## tungstenite (tungsten disulfide) [#194], interstitial H atom (H<sub>i</sub>), 2H stacking, measured cell parameters, D3h configuration with net charge +1
RPBE results
average H–W bond length over 3 bonds to the defect H: 1.853 Å

## 2H-tungsten diselenide, interstitial H atom neighboring a Se-site vacancy (H<sub>i</sub>–V<sub>Se</sub>), 2H, expt. lattice, q = +1, defect point group C_3v
RPBE results
average H–W bond length over 3 bonds to the defect H: 2.048 Å